According to r2SCAN, a N dopant on an O site (N_O) in rutile tin dioxide (No. 136) (spin-polarized, total moment 1 μB at charge state +4 and 2 μB at charge state +3, not the lowest-energy structure but a metastable one at charge state +3) (remark: it has rearranged away from the named sites; the same atoms are lower as another defect; one charge is never the lowest (negative U); from an extrapolated curve; such barriers missed their lab check, and real ones can be far lower) has a classical barrier to electron trapping by the defect in charge state +4, from configuration-coordinate curves of 0.01 eV, a Marcus activation energy for electron capture by the defect in charge state +4 of 0.00 eV and an activation barrier for capture of a hole at charge +3, Marcus model of 0.27 eV.
According to PBEsol ΔSCF on r2SCAN+rVV10 geometries, an N atom (in a molecule with no bond to the surface; bonded to C and N; accepting an H bond from O) of intact adsorbed 1,2,4-triazole on α-cristobalite SiO2 (101) with a trimethylsiloxy grafting density of 2.4 nm⁻² and a surface OH density of 2.4 nm⁻² (surface concentration Γ = 0.61 nm⁻²) (remark: its lab check passed, but had no case like this; one of several forms of this termination) has an E_B(N 1s) (adsorbate-free surface E_vac = 0, calibrated to one experimental line) of 404.98 eV.
At the level of a mean-field microkinetic model on rev-vdW-DF2 (worse than guessing on published processes), thermal atomic layer deposition of TiSi on Si-terminated TiSi(210) (cell setting b < c < a) using Ti(C6H6)2 followed by SiH4 and then H2 (doses: 10 Pa for 2 s then 100 Pa for 10 s then 100 Pa for 10 s, with 5 s purges) (remark: this model missed its lab check; the model has no sink for the precursor's carbon, so any that stays limits growth; no growth of TiSi, with solid SiC favoured; that may be false, as this functional puts deposition too far uphill) shows a net growth per cycle (GPC) of Si at 100 °C of 0.00 atoms/nm², a net growth per cycle (GPC) of Ti at 100 °C of 0.00 atoms/nm², a net growth per cycle (GPC) of Si at 200 °C of 0.00 atoms/nm², a net growth per cycle (GPC) of Ti at 200 °C of 0.00 atoms/nm², a net growth per cycle (GPC) of Si at 300 °C of 0.00 atoms/nm² and a net growth per cycle (GPC) of Ti at 300 °C of 0.00 atoms/nm².
At the HSE06 level, As on O's site in rhombohedral YOF (R-3m) (remark: not checked against measurements) shows a lower end of the stable charge-state range of -1 e.
At the r2SCAN level, an O atom (bonded to 3 In and 1 Zn; 3.40 Å from the defect) at interstitial H (charge -1; as H on metal; nearest metals In at 1.9 Å, In at 2.0 Å, Ga at 2.7 Å, In at 3.1 Å and Zn at 3.2 Å) in amorphous mixed oxide of indium, gallium and zinc in the atomic proportions 2:3:1 (remark: not checked against measurements; a learned potential made the glass; usually not the lowest form at this charge; includes a lasting rearrangement of the glass; without the cell's charged background, about 0.2 eV higher per unit of positive charge; with the core hole its sign may differ) shows an initial-state chemical shift of the O 1s binding energy from its mean in the defect-free film of -0.02 eV and a defect-induced initial-state shift in the O 1s binding energy of the same atom of -0.08 eV.
At the r2SCAN+rVV10 level, the reaction Co* + CH3CN(g) → Co(CH3CN)* at the added Co atom (originally bonded to 4 Cl) on CoCl2(10-14) plus one CoCl2 unit (A = 1.49 nm² per surface cell) (remark: not checked against measurements) shows a ligand uptake energy (negative = exothermic) of -1.68 eV.
According to rev-vdW-DF2, the band of the symmetric C-H stretch of CH3 bonded to Sn (3 modes per cell) at the reacting site before the step O-SnMe3* + H2O → O-SnMe2(OH)* + CH4 (earlier: SnMe4 binds at O-H and loses Me as CH4) on amorphous InGaZnO4 slab bearing 6.9 OH per square nanometer of surface (A_cell = 1.2 nm²) (remark: not checked against measurements; one small patch, and a learned potential made the glass) has an absolute IR intensity A per cell (E-field perpendicular to the surface) of 8.9 km/mol.
According to BEEF-vdW on rev-vdW-DF2 geometries, an ordered monolayer of C6H6O (R-OH → RO* + H*, R = phenyl, H* on a surface anion) on bare tetragonal SrTiO3(001), TiO2-ended (coverage 4.95 molecules nm⁻², 3 per surface cell) (remark: not checked against measurements) has a reaction energy per molecule relative to the uncoated surface and gas-phase molecules (negative = favorable) of -1.26 eV.
According to PBEsol ΔSCF on r2SCAN+rVV10 geometries, a surface Rh atom (bonded to H and 9 Rh, and to N of the adsorbate; 0.2 Å above the adsorbate-free surface's top heavy atom) beside the adsorbed product of the step NH3 → NH2* + H* (NH3 dissociates at a bond to H) on clean (111) surface of rhodium (surface concentration Γ = 1.01 nm⁻²) (remark: the product may have lower forms) has a Rh 3d5/2 BE (vs. E_F, one-point calibration to experiment) of 307.17 eV and a XPS chemical shift of Rh 3d5/2 from the substrate component of -0.05 eV.
At the RPBE//rev-vdW-DF2 level, the transfer of the cyclopentadienyl ring from adsorbed CpHf(N(CH3)2)3 to the Hf/N-terminated HfN(100) surface to leave adsorbed Hf(N(CH3)2)3 (remark: a much lower path may exist; only an estimate, as no saddle converged) shows a transition-state energy relative to the gas-phase reactant of 1.77 eV.
At the HSE06 level, a Be dopant on a Ga site (Be_Ga) in monoclinic gallium(III) oxide (charge +1, spin 1, on the Ga site with 4 O at a mean 1.84 Å, about C1 symmetry, nucleus: Ga with 6 O at 1.91 to 2.13 Å, 4.25 Å from the atom with the most spin) (remark: a lower, rearranged state exists) shows a C_Q(⁶⁹Ga) of 17.0 MHz, an EFG asymmetry parameter η of 0.81, an atomic spin population (Voronoi partitioning) of -0.006 electrons, a s-projected spin magnetization within the atom's PAW sphere of -0.002 electrons, a p-orbital spin population in the atom's PAW sphere of -0.004 electrons and an integrated d spin density inside the atomic PAW sphere of -0.001 electrons.
At the rev-vdW-DF2 level, an ordered monolayer of the carboxylic acid C7HF5O2 (R-COOH → RCOO* + ½ H2, R = pentafluorophenyl) on bare Ru(0001) (2.65 molecules per nm², 1 per cell) (remark: this kind of calculation missed its lab check) shows a z_max(molecules) − z_max(uncoated surface), excluding H atoms of 8.4 angstrom.
At the r2SCAN with HSE06 band edges + a polaron self-interaction correction level, Sr on Hf's site in HfZrO4 (Cmmm) shows a zero-phonon line for electron capture in charge state -1 of 4.44 eV, an E_rel (e⁻ capture at q = -1) of 1.29 eV, a mean phonon energy E_ph for capture of an electron by the -1 charge state of 50 meV, a lower-bound estimate of the Huang–Rhys parameter S for electron trapping in charge state -1 of 25.6, a classical energy barrier to non-radiative electron capture by the defect in charge state -1 of 1.93 eV and a FWHM at 300 K of the luminescence from electron capture by a centre of charge -1 of 0.69 eV.
At the PBEsol on HSE06 geometries level, a Mo dopant on an Al site (Mo_Al) in α-aluminum oxide (charge +2, spin 1/2, about C1 symmetry, nucleus: Mo with 6 O at 1.81 to 2.02 Å, part of the defect and with the most spin) (remark: not checked against measurements) shows a quadrupole coupling constant e²qQ/h of ⁹⁵Mo of -6.57 MHz.
At the PBEsol at r2SCAN's lattice level, a Li dopant on an In site (Li_In) in cubic indium phosphide (No. 216) (charge -2, Td symmetry, local vibrational mode: the 3rd highest of 3, 3-fold degenerate, in a phonon gap) (remark: its lab check passed, but had no case like this) shows a harmonic vibrational frequency (64-site supercell, single k-point) of 222 cm-1.
At the transition-state theory on r2SCAN+rVV10 level, the reaction Si-O + H2 → Si-H + H-O of one molecule with one Si-O bond in amorphous phase of Si4O5N2 (single site chosen for a low-energy TS and product: bond length 1.65 Å, Si under attack bound to 2 O and 2 N, departing O bound to 2 Si with a bond angle of 91°) (remark: not checked against measurements; a learned potential made the glass; other bonds change too; no tunnelling or back reaction) shows a log10 prefactor (s⁻¹, incl. ZPE term, 900 °C) of 12.2.
At the DD-r2SCAN level, a Cr dopant on an Al site (Cr_Al) in wurtzite aluminum nitride (No. 186) (total magnetic moment 4 μB for q = -1 and 5 μB for q = -2) (remark: such values missed their lab check) shows an E_rel (q = -1, from the q = -2 geometry) of 0.79 eV, a Huang–Rhys factor on the q = -1 potential energy surface, starting from the q = -2 structure of 14, an effective phonon energy ħΩ in charge state -1, along the -1/-2 configuration coordinate of 46 meV, an E_rel (q = -2, from the q = -1 geometry) of 0.74 eV, a Huang–Rhys factor on the q = -2 potential energy surface, starting from the q = -1 structure of 14 and an effective phonon energy ħΩ in charge state -2, along the -1/-2 configuration coordinate of 43 meV.
According to ωB97X-D3(BJ), the gas-phase protolysis Ta(CH3)2Cl2I + HI → Ta(CH3)Cl2I2 + CH4 has an entropy of activation at 298 K and 1 bar (singlet pathway, from separated reactants) of -163.8 J/(mol K) and a ZPVE term in the enthalpy barrier for the singlet channel with respect to infinitely separated reactants of 3.2 kJ mol⁻¹.
According to ωB97M-V/SMD//B3LYP-D4, the aqueous cleavage of the Si-N bond of SiF3-NHSiH3 (a cluster model of silicon nitride) by HF (2 further explicit waters, etchant at 1 mol/L, associative path) (remark: this method missed its lab check; no saddle was found, so a constrained structure stands in for it) has an electronic energy ΔE of transition state 4 (Si–N bond rupture) referenced to the free reactants of -57.1 kJ mol⁻¹.
According to LAK with a full core hole on r2SCAN geometries, an O atom (neighbours Zn at 1.92 Å (which has 4 O), Zn at 1.93 Å (4 O), Zn at 1.95 Å (5 O), Zn at 2.07 Å (5 O)) in amorphous Ga-Zn-O with Ga:Zn = 1:2 (sample 6, generated by quenching, no defect introduced, smeared by 1 eV, energy axis anchored to the peak position measured for ZnO) (remark: such values missed their lab check; a learned potential made the glass) has an O K-edge absorption onset at a cross section of 0.25 Mb of 532.03 eV, an E_centroid (O K-edge XAS, 528–548 eV) of 538.75 eV, an oxygen K-edge absorption peak energy (1st of 3 peaks) of 534.2 eV, an O K-edge NEXAFS peak energy (2nd peak out of 3) of 537.5 eV and an O K-edge XANES peak position (peak 3 of 3) of 543.3 eV.
According to optB86b-vdW on r2SCAN geometries, an Os interstitial defect (Os_i) in trigonal ditungsten carbide (No. 162) (remark: not checked against measurements) has an E_sol(Os) vs. bulk Os of 5.87 eV.
According to transition-state theory with Eckart tunneling on r2SCAN-D4//ωB97X-D3(BJ), the gas-phase reaction between Co(acac)2 and SiH2Cl2 that forms Co(acac)Cl and SiH2ClOC(CH3)(CHC(CH3)(O)) (acac: acetylacetonate) (remark: not checked against measurements) has a decadic logarithm of the reaction rate constant in cm³ per molecule per second at 100 °C in the high-pressure limit of -19.8, a decadic logarithm of the reaction rate constant in cm³ per molecule per second at 200 °C in the high-pressure limit of -18.9, a decadic logarithm of the reaction rate constant in cm³ per molecule per second at 300 °C in the high-pressure limit of -18.3 and a decadic logarithm of the reaction rate constant in cm³ per molecule per second at 400 °C in the high-pressure limit of -17.8.
According to HSE06 ΔSCF on r2SCAN geometries, O on As's site next to Zn on Ga's site in zinc-blende GaAs (F-43m) (charge 0, atom: Zn with 3 As at 2.38 Å, part of the defect) (remark: such values missed their lab check, which had only other elements; one k-point can split like atoms by about 0.3 eV) has a Zn 2p core-level shift with respect to Zn_Ga in the -1 charge state of 0.83 eV.
According to r2SCAN, InGaZnO4 (R3m) with P on 11.1% of the Zn sites (1.4×10²¹ cm⁻³) (crystal with Ga and Zn in separate layers, periodic array of neutral dopants, at the undoped r2SCAN lattice, site symmetry m, no spin-orbit coupling) (remark: the same calculation in HSE06 missed its lab check; the host is distorted throughout the cell; another form is close in energy, and other methods may prefer it) has a theoretical ΔE_g (undoped host, same electron density, jellium background) of -0.002 eV, a blue shift of the absorption edge of the undoped host at the same electron concentration in jellium of 1.355 eV, a m*_opt (undoped host + jellium, same electron concentration) of 0.465 m₀ and an unscreened plasma frequency of the undoped host with the same number of electrons in a jellium background of 2.01 eV.
At the RPBE-D3//r2SCAN+rVV10 level, Zr(NEtMe)4 adsorbed on Ge(100)-(2×1), with one Cl on each dimer atom (molecularly adsorbed at 0.39 per nm²) (remark: not checked against measurements; the gap nearly closes, so it's sensitive to the cell and method; at best metastable, as a reacted form is lower in r2SCAN+rVV10) shows an adsorption energy, negative when adsorption is favourable of -0.69 eV.
According to rev-vdW-DF2, SiH2I adsorbed on Si-terminated tetragonal WSi2(112) precovered with 9.6 CO per nm² (lateral cell area: 1.24 nm²) (remark: the surface itself rearranges; the layer rearranges into a lower form than its reference; an adsorbed state may be short-lived; the layer has a lower arrangement that the search missed; the search may have missed a lower arrangement of the layer; may include a further rebuilding of the surface; the layer is metastable) has a d_min(Si_ads-Si_surf) of 2.36 angstrom, a Si-H bond length of the adsorbed species of 1.49 angstrom and a Si-I bond length of the adsorbed species of 2.46 angstrom.
According to HSE06 on r2SCAN geometries, an O atom (bonded to 2 Ga and 1 Zn; 2.66 Å from the defect) at interstitial H (charge -1; as H on metal; nearest metals Ga at 1.7 Å, Zn at 1.9 Å, Ga at 2.5 Å, Ga at 2.6 Å and Ga at 3.2 Å) in amorphous mixed oxide of indium, gallium and zinc in the atomic proportions 1:4:1 (remark: such values missed their lab check; a learned potential made the glass; usually not the lowest form at this charge) has a ¹⁷O quadrupole coupling constant (C_Q) of 5.14 MHz.
According to r2SCAN+rVV10, a shorted Hf0.5Zr0.5O2 FeCAP (Pca21 phase, (001) orientation) with RuAl(110) on both sides (8 cation planes thick, ordered alloy, CsCl-type RuAl strained to fit the film, abrupt single-domain model, polarization counted from cubic fluorite, with 1/2 O removed and 1/2 N added for each outermost cation at its top interface) (remark: not checked against measurements) has a polarisation-induced change in mean electron barrier Δφ_n (both interfaces, up state minus down state) of 0.00 eV, an energy per unit area for upward polarization relative to downward of 0.00 J m-2 and a voltage on the top electrode that equalizes the depths of the two ferroelectric wells, to first order of 0.00 V.
According to HSE06, an N vacancy near the interface of Si3N4 on GaN(1-100) (5.2 Å into the amorphous Si3N4 from interface 2, at a site bonded to 3 Si) (remark: one site in one model; one charge is only metastable; this method missed its lab check; includes rebonding) has a defect level above the GaN VBM for a change of charge from 0 to +1 with atoms frozen in the initial-state geometry of 1.90 eV, an E(q = +1, geometry of q = 0) − E(q = +1, relaxed geometry) of 2.02 eV and a configuration coordinate displacement ΔQ for the +1/0 transition of 14.4 amu^½ Å.
At the G0W0@ωB97X-D3(BJ)//ωB97X-D3(BJ) level, gaseous ZrCl3(NH2) (name: amidotrichlorozirconium) (remark: not checked against measurements) shows a binding energy of occupied level 1 counted down from the HOMO, degenerate levels counted once of 10.7 eV, a binding energy of occupied level 2 counted down from the HOMO, degenerate levels counted once of 11.7 eV, a binding energy of occupied level 3 counted down from the HOMO, degenerate levels counted once of 12.1 eV, a binding energy of occupied level 4 counted down from the HOMO, degenerate levels counted once of 12.3 eV, a binding energy of occupied level 5 counted down from the HOMO, degenerate levels counted once of 12.6 eV and a binding energy of occupied level 6 counted down from the HOMO, degenerate levels counted once of 13.1 eV.
At the LC-ωPBE level, a Si dangling bond (backed by two O and one Si) near the interface of SiO2 on Si(110) (1.4 Å into the amorphous SiO2 from interface 1, total charge 0, reaction: Si• + HF → Si-F + H) (remark: one path at one site in one model; the released atom ends up bonded, not free; the climb out of an intermediate well exceeds this barrier; more than one step, with one saddle converged; not checked against measurements) shows a forward activation energy of 0.47 eV.
At the binary-encounter-Bethe (BEB) theory on G0W0 levels//ωB97X-D3(BJ) level, gaseous SbMe (name: methylantimony) (remark: not checked against measurements) shows an electron ionization (EI) cross-section peak energy of 54 eV.